First-principles data

## Y$_4$Cu$_3$In in No. 25
r2SCAN results
magnetisation: 0.010 T
spin polarisation at Fermi level: -5 %

## PuNF in No. 166
r2SCAN results
magnetisation: 1.10 T

## InW$_2$O$_2$F$_6$ in No. 8
r2SCAN+U results
magnetisation: 0.21 T
spin polarisation at Fermi level: 100 %

## RbPu2O6 in P-1
r2SCAN results
magnetisation: 0.33 T

## K$_6$AgF$_{12}$ in No. 148
r2SCAN results
magnetisation: 0.032 T

## Ag$_9$O$_2$F$_{14}$ in No. 1
r2SCAN+rVV10 results
magnetisation: 0.034 T

## Cs$_3$U$_2$S$_7$ in No. 12
r2SCAN+rVV10 results
magnetisation: 0.033 T

## V$_3$O$_7$ in No. 4
r2SCAN+U results
magnetisation: 0.11 T